DFT results

diamond cubic Si [Fd-3m], Te on Si's site next to interstitial H, charge +1, C3v symmetry, local vibrational mode: the highest of 2, mainly a stretch of Si-H by r²SCAN => deuterium isotopic shift Δν in the harmonic approximation (D substituted for the defect H) -550.5 1/cm, harmonic H/D frequency ratio with the defect's H replaced by D 1.395, Δω_harm (²⁸Si→³⁰Si, one Si at 1.52 Å from defect H) -1.8 1/cm
4H-SiC [P63mc], Si on C's site next to interstitial H, 4H polytype, charge -1, Cs symmetry, local vibrational mode: the highest of 3, mainly a stretch of Si-H by r²SCAN => deuterium isotopic shift Δν in the harmonic approximation (D substituted for the defect H) -547.6 1/cm, harmonic H/D frequency ratio with the defect's H replaced by D 1.396